{"compound": "monoclinic O5TeZn2", "space_group": "C2/c, no. 15", "method": "r2SCAN meta-GGA", "K0 [GPa]": 152}
{"compound": "orthorhombic Nb2Ni5", "space_group": "Ibam, no. 72", "method": "r2SCAN meta-GGA", "K0 [GPa]": 225}
{"compound": "hexagonal NaNd3Te4", "space_group": "P6_3/mmc, no. 194", "method": "r²SCAN+rVV10", "K0 [GPa]": 44}
{"compound": "CaAs2P", "space_group": "P-1", "method": "r2SCAN meta-GGA", "K0 [GPa]": 48}
{"compound": "orthorhombic Co7Ni2", "space_group": "Cmcm, no. 63", "method": "r2SCAN meta-GGA", "K0 [GPa]": 222}
{"compound": "Y3U2O10", "space_group": "C2/m", "method": "r2SCAN meta-GGA", "K0 [GPa]": 193}
{"compound": "hexagonal Be2Hf", "space_group": "P6/mmm, no. 191", "method": "DFT (PBEsol)", "K0 [GPa]": 132}
{"compound": "rhombohedral Pt3Te2", "space_group": "R32, no. 155", "method": "r2SCAN meta-GGA", "K0 [GPa]": 118}
{"compound": "orthorhombic CuGeSi2Sr2", "space_group": "Fmmm, no. 69", "method": "r2SCAN meta-GGA", "K0 [GPa]": 64}
{"compound": "orthorhombic NRhZr3", "space_group": "Cmcm, no. 63", "method": "r2SCAN meta-GGA", "K0 [GPa]": 172}
{"compound": "Ba3MnO5", "space_group": "I4/mcm", "method": "r²SCAN+U", "K0 [GPa]": 79}
{"compound": "orthorhombic AlHf2Nb", "space_group": "Cmcm, no. 63", "method": "r2SCAN meta-GGA", "K0 [GPa]": 127}
{"compound": "cubic ordered Ga0.75Al0.25Sb", "space_group": "P-43m, no. 215", "method": "r²SCAN+rVV10", "K0 [GPa]": 56}
{"compound": "orthorhombic Ga2Mg3Si2", "space_group": "Immm, no. 71", "method": "r2SCAN meta-GGA", "K0 [GPa]": 64}
{"compound": "tetragonal NbNi2ScSn2", "space_group": "I-42d, no. 122", "method": "r²SCAN+rVV10", "K0 [GPa]": 135}
{"compound": "tetragonal BaLaNb2O6", "space_group": "P4/mmm, no. 123", "method": "DFT (PBEsol)", "K0 [GPa]": 192}
{"compound": "Fe4Zn9", "space_group": "I-43m", "method": "r2SCAN meta-GGA", "K0 [GPa]": 109}
{"compound": "tetragonal AsBSi2", "space_group": "I-42d, no. 122", "method": "r²SCAN+rVV10", "K0 [GPa]": 115}
{"compound": "Sc3SiSe2", "space_group": "Immm", "method": "r2SCAN meta-GGA", "K0 [GPa]": 84}
{"compound": "orthorhombic Al2MgN4Si", "space_group": "Pmn2_1, no. 31", "method": "r2SCAN meta-GGA", "K0 [GPa]": 199}
{"compound": "hexagonal KO7SbZn4", "space_group": "P6_3mc, no. 186", "method": "r2SCAN meta-GGA", "K0 [GPa]": 148}
{"compound": "orthorhombic CaMgSn", "space_group": "Pnma, no. 62", "method": "r2SCAN meta-GGA", "K0 [GPa]": 44}
{"compound": "monoclinic O26Pb11Ta5", "space_group": "C2/m, no. 12", "method": "r2SCAN meta-GGA", "K0 [GPa]": 134}
{"compound": "tetragonal C2RhU2", "space_group": "I4/mmm, no. 139", "method": "r2SCAN meta-GGA", "K0 [GPa]": 165}
{"compound": "orthorhombic CaCu4La", "space_group": "Immm, no. 71", "method": "r2SCAN meta-GGA", "K0 [GPa]": 65}
{"compound": "trigonal BaGeHIn", "space_group": "P3m1, no. 156", "method": "r2SCAN meta-GGA", "K0 [GPa]": 43}
{"compound": "Mn3Ir5", "space_group": "Cmmm", "method": "r2SCAN meta-GGA", "K0 [GPa]": 248}
{"compound": "cubic CoTcZr2", "space_group": "Fm-3m, no. 225", "method": "r2SCAN meta-GGA", "K0 [GPa]": 158}
{"compound": "monoclinic Cu2GeSTe3Zn", "space_group": "Cm, no. 8", "method": "r2SCAN meta-GGA", "K0 [GPa]": 59}
{"compound": "orthorhombic GaSr3Zn", "space_group": "Cmcm, no. 63", "method": "r²SCAN+rVV10", "K0 [GPa]": 24}
{"compound": "HoAsO4", "space_group": "I41/amd", "method": "r²SCAN+rVV10", "K0 [GPa]": 154}
{"compound": "orthorhombic BaCdGeTe4", "space_group": "Ama2, no. 40", "method": "r²SCAN+rVV10", "K0 [GPa]": 26}